Calculated properties

Calculations on cubic Li₃UN₃ (lithium uranium nitride) (Pm-3m) with HSE06 yield a ν of the strongest IR band at the HSE06 level of 550 cm-1, an integrated molar absorption coefficient of the strongest IR line at the HSE06 level of 8399 km/mol per formula unit, a summed intensity of all IR-active modes per unit volume with the HSE06 hybrid functional of 191.11 km/mol per Å³, a fraction of the total IR intensity in the strongest line (HSE06) of 54 % and a highest Γ-point phonon frequency without LO–TO splitting (HSE06) of 550 cm-1.
With r2SCAN, we obtain for monoclinic Y₅Ge₂O₁₂ (C2/m) a K0 of 168 GPa.
Calculations on the (111) facet of cubic CaNbPd₆ intermetallic (Fm-3m) with PBEsol yield a surface energy of 1.70 J m⁻².
With r2SCAN, we obtain for tetragonal Sc₄In₄N (scandium indium nitride) (P4/mmm) a ρ(300 K) for 8 nm × 8 nm wire from r2SCAN of 47.5 uOhm cm.
With r2SCAN, we obtain for the pyrite FeS₂ (211) surface (Pa-3) (spin-restricted) (remark: may be polar) a surface energy of 1.51 J m⁻².
With r2SCAN, we obtain for hexagonal Ti₃NbN₄ (titanium niobium nitride) (P6₃/mmc) an E_hull (compound itself excluded from the hull) of 9 meV per atom and a density of states at the Fermi level of 0.49 per eV per atom.
Calculations on cubic Y₃AlO (yttrium aluminum oxide) (Pm-3m) (spin-orbit: if heavy) with linear response in r²SCAN yield an EPC constant λ of 0.44.
With r²SCAN+rVV10, we obtain for tetragonal Ag₂InGaTe₄ (silver indium gallium telluride) (I-4) a K0 of 47 GPa.